[r2SCAN+rVV10] SiMe2(NMe2)2 adsorbed on bare α-Al2O3(0001), non-dissociative adsorption, θ = 0.73 nm⁻² (remark: at best metastable, as a reacted form is lower in r2SCAN+rVV10): shortest bond from adsorbate N to surface Al = 2.03 Å, largest change in Si-N bond length on adsorption = 0.143 Å, largest change in C-N bond length on adsorption = 0.057 Å, largest change in Si-C bond length on adsorption = -0.024 Å
[rev-vdW-DF2] adsorbed SiN on Al/Ni-terminated NiAl(110): shortest bond from adsorbate N to surface Al = 1.93 Å, shortest bond from adsorbate N to surface Ni = 2.01 Å, shortest bond from adsorbate Si to surface Ni = 2.37 Å, shortest bond from adsorbate Si to surface Al = 2.65 Å, N-Si bond length within the adsorbate = 1.75 Å